Computed values

With transition-state theory on optB88-vdW//r2SCAN+rVV10, we obtain for the reaction [C4H9S]* + ZnEt2 → Et* + [C4H9S]ZnEt (ZnEt2 = diethylzinc) at a full inhibitor layer of butanethiol (bound by BuSH → C4H9S* + ½ H2; 5.6 per nm²) on clean TiN(100) (10 Pa gas pressure, 1.78 nm² cell) (remark: not checked against measurements; from a constrained structure, not a true saddle; its electronic state is in doubt; the products lie above the transition state; the reference layer relaxed to a lower form; the top may be a constrained point on the way into the layer; with estimated vibrations) an Arrhenius activation energy E$_a$ with the adsorbed state as initial state, T = 250 °C of 1.87 eV and a log10 of the forward rate constant from the adsorbed state (s⁻¹) at 250 °C of -4.7.
Calculations on the reaction HfCl4 → HfCl3* + Cl* at a full inhibitor layer of diethyl disulfide (bound by Et2S2 → 2 C2H5S*; 2.7 per nm²), less one molecule per cell, on Cu(111) (clean surface) (10 Pa gas pressure, 1.48 nm² cell) with transition-state theory on optB88-vdW//r2SCAN+rVV10 (remark: not checked against measurements; the inhibitors move aside, over an unknown barrier; the reference layer relaxed to a lower form; with estimated vibrations) yield an Arrhenius activation energy E$_a$ with the adsorbed state as initial state, T = 250 °C of 0.62 eV, a log10 of the forward rate constant from the adsorbed state (s⁻¹) at 250 °C of 7.1, a log10(k_−1/s⁻¹) for the reverse step at 250 °C of 8.5 and a lg(r$_f$ / s⁻¹) per site, reverse reaction excluded, T = 250 °C of 4.1.
Calculations on the reaction Ru(tmm)(CO)3 → Ru(tmm)(CO)2* + CO* (Ru(tmm)(CO)3 = tricarbonyl(trimethylenemethane)ruthenium) at a full inhibitor layer of p-toluidine (bound by toluidine → C7H8N* + ½ H2; 1.9 per nm²), less one molecule per cell, on Ru(0001) (clean surface) (10 Pa gas pressure, 1.57 nm² cell) with transition-state theory on rev-vdW-DF2//r2SCAN+rVV10 (remark: not checked against measurements; an unconfirmed saddle; with estimated vibrations) yield an Arrhenius activation energy E$_a$ with the adsorbed state as initial state, T = 250 °C of 0.56 eV, a log10 of the forward rate constant from the adsorbed state (s⁻¹) at 250 °C of 7.7, a log10(k_−1/s⁻¹) for the reverse step at 250 °C of 6.3 and a lg(r$_f$ / s⁻¹) per site, reverse reaction excluded, T = 250 °C of 4.2.
With transition-state theory on optB88-vdW//r2SCAN+rVV10, we obtain for the reaction Ru(PhEt)(Et-chd) → Ru(PhEt)* + Et-chd (with further changes of bonds; Ru(PhEt)(Et-chd) = (1-ethyl-1,4-cyclohexadiene)(ethylbenzene)ruthenium) on α-cristobalite SiO2(101) with 4.9 Si-H per nm² (1.63 nm² cell, gas at 10 Pa) (remark: r2SCAN+rVV10 missed its lab check on sticking probabilities; a lower path may exist; an upper limit; from a constrained structure, not a true saddle; with estimated vibrations) an Arrhenius activation energy E$_a$ with the adsorbed state as initial state, T = 250 °C of 1.54 eV, a log10 of the forward rate constant from the adsorbed state (s⁻¹) at 250 °C of -1.5 and a log10 of the reaction probability per surface collision at 250 °C of -11.5.